| formula | symmetry | system | functional | remark | result | lab value |
|---|---|---|---|---|---|---|
| CsAlSe3 | Cc | - | B3LYP | - | calculated smallest direct gap 3.170 eV; shear modulus (Hill average) 4.26 GPa; Young's modulus (Hill average) 11.12 GPa; Poisson's ratio (Hill average) 0.306; longitudinal speed of sound in a polycrystal 2.092 km/s; transverse speed of sound in a polycrystal 1.107 km/s | - |
| VReS3Se | P3m1 | - | r2SCAN+D3(BJ) | doubtful: a missing or small moment may come from starting with too little spin, or none | density of states within about 0.2 eV of the Fermi level 0.884 states/eV per atom | - |
| Fr2CdH4 | I4/mmm | sheared by +3.6% between the [001] and [110] axes | HISS | - | calculated band gap 2.56 eV | - |
| chalcopyrite CdSiAs2 | - | under biaxial strain of +2% in the (100) plane | HISS | - | calculated band gap 1.83 eV | unstrained CdSiAs2 (chalcopyrite, I-42d): band gap = 1.55 eV |